Calculated properties

With ωB97M(2)//ωB97M-V, we obtain for the gas-phase reaction Zr(iPr)4 → ZrH(iPr)3 + propene (remark: not checked against measurements; the saddle lies below the separated products) an enthalpy of activation at 298 K (one step) of 98.3 kJ/mol.
Calculations on Cl substituting for C (ClC) in 4H-SiC (P63mc) (on the hexagonal site of C, net spin 1 μB at charge 0 and 0 μB at charge -1) with DD-r2SCAN yield an acceptor ionization energy (0/-1) of 2.99 eV and a (0/-1) acceptor level below the conduction band of 0.51 eV.